First-principles data

[r2SCAN] Ag6Ca12Sr (Im-3): reflectance at 450 nm = 60 %, reflectance at 550 nm = 70 %, reflectance at 633 nm = 75 %, reflectance at 650 nm = 75 %
[r2SCAN] Tb3ONSe2 (C2/m): hole mass 16° off the a-axis = 0.86 m₀, m*h,b = 0.93 m₀, hole effective mass at 16° from the c* axis = 3.1 m₀